Computed values

Compound; Symmetry; System; Functional; Remark; Result
β-ZrF4(100) slab; -; reaction Zr* + DME(g) → Zr(DME)* (DME = 1,2-dimethoxyethane) at a top Zr atom (originally bonded to 6 F), simulation cell with a 1.54 nm² cross-section parallel to the surface; ωB97M-V//r2SCAN+rVV10; not checked against measurements; energy of reaction for ligand uptake -1.90 eV
Sn3 cluster on defective freestanding 1L-MoS2, with 1 of every 16 top-face S atoms missing; -; lowest total energy among the structures sampled, no cluster-surface reaction; PBEsol; "the same calculation in r2SCAN+rVV10 missed its lab check; each separated part has a vacancy of its own; the flat form isn't level"; "−E_form per atom of the adsorbed cluster, relative to isolated adatoms (positive = stable) -0.43 eV; adatom detachment energy (one atom, final state an isolated adatom) -0.90 eV"
clean Rh(111); -; ordered monolayer of the phosphonic acid C12H27O3P (R-PO(OH)2 → RPO3* + H2, R = dodecyl), packing density 4.02 molecules/nm², 1 per supercell; optB88-vdW on rev-vdW-DF2 geometries; "not checked against measurements; noisy by about 0.05 eV"; substrate workfunction (WF) before SAM deposition 5.46 eV
TiN; Fm-3m; cleavage through a sheet of F on N sites in the (100) plane, 2.79 F per nm² or 1 per 4 primitive cells of the plane, neutral cell, cut between atomic planes 2.12 Å apart, with Ti and N outermost on both sides; r²SCAN; -; "energy per unit area to pull the two half-crystals rigidly apart by 0.25 Å 0.433 J m⁻²; energy per unit area to pull the two half-crystals rigidly apart by 0.38 Å 0.804 J m⁻²; energy per unit area to pull the two half-crystals rigidly apart by 0.45 Å 1.009 J m⁻²; energy per unit area to pull the two half-crystals rigidly apart by 0.65 Å 1.554 J m⁻²; energy per unit area to pull the two half-crystals rigidly apart by 0.9 Å 2.078 J m⁻²; energy per unit area to pull the two half-crystals rigidly apart by 1.4 Å 2.686 J m⁻²"
C-type Y2O3; -; diffusion of the In_Y-V_Y complex, path: the lowest for long-range travel, charge -3; r²SCAN; "a rival form or path lies close; not checked against measurements"; "migration volume (positive if pressure raises the barrier) -0.3 Å3; strain derivative of the migration barrier for biaxial strain in the (001) plane (tensile positive), minimum over orientations -117 meV/%; biaxial strain sensitivity of the activation energy for migration, (001) plane, tension positive, signed maximum over orientations 134 meV/%; lower limit over orientations of the slope of hopping barrier versus tensile strain, uniaxial loading along [110] -121 meV/%; maximum strain derivative of the migration barrier over orientations, uniaxial stress along [110] (tensile strain positive) 86 meV/%"
Si2N2O; Cmc21; pair made of antisite nitrogen on the oxygen sublattice and an oxygen-site vacancy, global-minimum configuration found for each charge state; HSE06; "the supercell may bias an open shell's anisotropy; its two charges lie on unlike sites or axes; a charge isn't stable at this strain; not checked against measurements"; "(+1/0) charge transition level above the VBM at +1.5% hydrostatic volume change 2.102 eV; (+1/0) charge transition level above the VBM at +2% biaxial strain in the (001) plane 2.610 eV; CTL (+1/0) referenced to the valence band edge at +1% strain, uniaxial loading along [100] 2.074 eV"
InAs; -; manganese replacing indium, q = -1, 5 unpaired spins; r²SCAN; -; off-center displacement of Mn 0.00 Å
bilayer of a-HfO2 on top of a-In2O3; -; "O atom (bonded to 3 In at 2.08 to 2.19 Å; 3.0 Å from the defect's centre; 3.1 Å into the amorphous In2O3 from the interface) at an In vacancy with added 3 H (charge +2; 3.5 Å into the amorphous In2O3 from the interface) in a stack"; r2SCAN ΔSCF on HSE06 geometries; "atoms' shifts narrowly missed their lab check; one small model of the interface; includes a wider rearrangement of the stack"; XPS binding-energy shift of O 1s from the same atom's defect-free value 0.17 eV